According to r²SCAN+rVV10, Br9 Cs3 Gd2 [R$\bar{3}$c, no. 167] has an electrons per atom (filled shells, Cs 5p) of 6.0, a band centre from the valence band top (filled shells, Cs 5p) of -6.54 eV, an electrons per atom (filled shells, Gd 5d) of 1.8, an electrons per atom (filled shells, Gd 4f) of 7.1, a band centre from the valence band top (filled shells, Gd 4f) of -3.59 eV and an electrons per atom (filled shells, Br 4p) of 5.5.